Compound	Symmetry	Method	Unscreened plasma energy of free electrons [eV]	Least unscreened plasma energy over polarisations [eV]	Lowest plasmon [eV]	Plasmonic quality −ε1/ε2 at 633 nm	Sunlight absorbed by an opaque piece [%]	Daylight through a 10 nm film [%]
orthorhombic Sr3Pt4As4	Pmmm, no. 47	r2SCAN	3.03	2.48	13.68	0.05	54	43